Compound	Space group	System	Functional	Substitution energy E_sub [eV]
HgZn₂Te₃	Cc	Zn-site Cu (Cu_Zn) (site 2 of 2), sublattice concentration 1/12	DFT (r2SCAN)	1.26